DFT results

## a-InGaZnO4 at a low density of 5.53 g/cm³, O atom (bonded to 2 In and 1 Ga at 1.83 to 2.13 Å) (the higher in coupling of 2 such), sample 6, generated by quenching, no defect introduced
r2SCAN with semicore states results
remark: such values missed their lab check; a learned potential made the glass
¹⁷O quadrupole coupling C_Q (eQV_zz/h): 5.00 MHz